Calculated properties

formula & space group & functional & N(E$_{F}$) [per eV per atom] \\
\hline
AuRh$_{3}$La$_{2}$ & R-3m, no. 166 & r²SCAN & 0.65 \\
MgY$_{3}$La$_{3}$S$_{8}$ & R-3m, no. 166 & r²SCAN & 0.27 \\